First-principles data

Crystal  Space group  System  lab value  Functional  Remark  Result
WMoRuRh  P4mm  1 + 1 superlattice  -  TM  -  density of states within about 0.4 eV of the Fermi level 0.763 states/eV per atom
Al4RhPd  P4/nmm, no. 129  superlattice, 2/2 stacking  -  r2SCAN  -  density of states within about 0.4 eV of the Fermi level 0.399 states/eV per atom
A15 AuTi3  -  -  -  rSCAN  -  density of states within about 0.4 eV of the Fermi level 1.006 states/eV per atom
Cu2Ir2RuAgNb2  Pmmm, no. 47  superlattice, 2/2 stacking  -  r2SCAN  -  density of states within about 0.4 eV of the Fermi level 0.632 states/eV per atom
B2 FeCo  Pm-3m, no. 221  -  ordered moment = 2.8 μB (for Fe, ordered alloy, approximate, neutron diffraction and magnetization)  PBEsol+SOC  -  density of states within about 0.4 eV of the Fermi level 0.891 states/eV per atom; largest spin moment on one atom 2.720 μB; largest orbital moment on one atom, in size 0.066 μB
MoSi2-type ZnTi2  I4/mmm, no. 139  -  -  r2SCAN  -  density of states within about 0.4 eV of the Fermi level 0.777 states/eV per atom
SnZrS2Te2  Cm, no. 8  -  -  rVV10  -  density of states within about 0.4 eV of the Fermi level 0.355 states/eV per atom
InPtBaGe2  I4mm, no. 107  -  -  rMGGAC  -  density of states within about 0.4 eV of the Fermi level 0.328 states/eV per atom
SnZn2Co2Ge  Amm2, no. 38  superlattice, 1/1 stacking  -  rMS-RPBEl  -  density of states within about 0.4 eV of the Fermi level 0.585 states/eV per atom
Pt2Ir2PdV  C2/m, no. 12  superlattice, 1/1 stacking  -  OFR2  -  density of states within about 0.4 eV of the Fermi level 1.199 states/eV per atom
RuFeTa6  Amm2, no. 38  superlattice, 1/1 stacking  -  PBEsol  -  density of states within about 0.4 eV of the Fermi level 0.697 states/eV per atom; shear modulus (Hill average) 88.07 GPa; Young's modulus (Hill average) 234.7 GPa; highest zone-centre vibration of the computed cell 207.9 cm⁻¹; Poisson's ratio (Hill average) 0.333; longitudinal speed of sound in a polycrystal 4.676 km/s
Zn2Rh2Ir2TiTa  P-4m2, no. 115  superlattice, 2/2 stacking  -  OFR2  doubtful: the average over energy may be far from the value at the Fermi level itself, and can even change the other way  density of states within about 0.4 eV of the Fermi level 0.321 states/eV per atom
SrNiCuAu  Pc  2 + 2 superlattice  -  MVS  doubtful: the average over energy may be far from the value at the Fermi level itself, and can even change the other way  density of states within about 0.4 eV of the Fermi level 0.540 states/eV per atom
Fe2MnSi  P4/mmm, no. 123  -  -  WC  -  density of states within about 0.4 eV of the Fermi level 0.899 states/eV per atom; spin polarisation near the Fermi level -24.70 %; largest spin moment on one atom 2.073 μB; magnetocrystalline anisotropy (positive for an easy axis) -0.088 meV/atom; magnetocrystalline anisotropy per volume (positive for an easy axis) -1.278 MJ/m³; orbital moment of the most magnetic element 0.024 μB
Mo2RuPtSi2  Pmc21  1 + 1 superlattice  -  HISS  -  density of states within about 0.4 eV of the Fermi level 0.331 states/eV per atom
NbS2  R3m, no. 160  -  -  r2SCAN+D3(BJ)  -  density of states within about 0.4 eV of the Fermi level 0.575 states/eV per atom